| Crystal | Space group | Method | Result |
|---|---|---|---|
| CaIr2AlSi | P4/nmm | r²SCAN | nearest-neighbour bond length d(Ir–Si) 2.40 Å; nearest-neighbour bond length d(Ir–Al) 2.52 Å; nearest-neighbour bond length d(Ca–Ir) 3.11 Å |
| Fe10OF19 | P1 | r²SCAN+U | nearest-neighbour bond length d(Fe–O) 1.82 Å; nearest-neighbour bond length d(Fe–F) 1.97 Å |